Calculated properties

Formula  Symmetry  System  Method  Result
2H-BaCoO3  P63/mmc  -1% biaxial strain in the (0001) plane  PBEsol  net magnetic moment μ 0.20 μB/atom
cubic ordered Cd0.5Zn0.5Ga2O4  F-43m, no. 216  -  r2SCAN+rVV10  computed VBM–CBM gap 2.58 eV